| Crystal | Space group | System | Method | Remark | Result | expt. |
|---|---|---|---|---|---|---|
| PdIn24As7Se48 | #1 | - | HSE | - | calculated band gap E_g 1.04 eV | - |
| orthorhombic perovskite NdLuO3 | - | - | r²SCAN+rVV10 | - | G-modulus 77 GPa; Young's modulus of elasticity 200 GPa | - |
| Nb4NiGa | #124 | (332) slab, NM calculation | r²SCAN | - | surface energy σ 2.47 J/m2 | - |
| forsterite (magnesium orthosilicate) | #62 | - | DD-RSH-CAM | - | calculated E_g (DD-RSH-CAM) 9.11 eV | optical gap 7.5 eV (forsterite, single crystal, onset of absorption, possibly excitonic, band gap may be higher, optical transmission) |
| Bi3NbO7 | #20 | Mg substitutional on Bi (Mg_Bi) | the study of a defect (r²SCAN, against HSE06's band edges) | - | formation energy of the defect with the Fermi level at mid-gap, under growth conditions that favour it -0.01 eV | - |
| Ag2SnSe2S | Cmc21 | - | HSE | - | calculated smallest direct gap 0.88 eV; calculated energy gap including spin-orbit interaction 0.80 eV | - |
| BaMgO2 | #152 | - | HSE | - | magnetization M 0.00 Bohr magnetons per atom | - |
| ZrTi2O | #65 | - | the RPA on formation and cohesion (on r²SCAN's orbitals) | from hcp Zr and hcp Ti | random-phase-approximation (RPA) formation energy -1.51 eV per atom | - |